Simulation summary

We ran GFN1-xTB (tight binding) on Al₄P₃As [R3m] and found that its elastic constant C44 is 30.89 GPa.

When HfTiO4 [P-421m] is calculated with PBE0, the theoretical smallest direct gap is 4.756 eV.